Calculated properties

Crystal, Case, Functional, Result
aqueous [CuI2(H2O)]⁻, "distorted trigonal planar, singlet", ωB97M-V/SMD//B3LYP-D4 with no outer waters, intrinsic atomic orbital partial charge on copper 0.52 e; mean partial charge per iodine ligand in the intrinsic atomic orbital basis -0.78 e; q_IAO(H2O ligand) 0.03 e; most positive IAO partial charge among the hydrogen atoms 0.421 e
[Cu(C6H5O)(H2O)](aq), "linear, singlet, ligand bound by 1 phenolic O; ligand, in any protonation state: phenolate", ωB97M-V/SMD//B3LYP-D4 with no outer waters, intrinsic atomic orbital partial charge on copper 0.72 e; intrinsic atomic orbital charge on the phenolate ligand -0.83 e; q_IAO(H2O ligand) 0.11 e; most positive IAO partial charge among the hydrogen atoms 0.446 e